Calculated properties

HgZn3S4 (P-43m); r²SCAN; minimum Zn–S interatomic distance 2.35 angstrom; minimum Hg–S interatomic distance 2.53 angstrom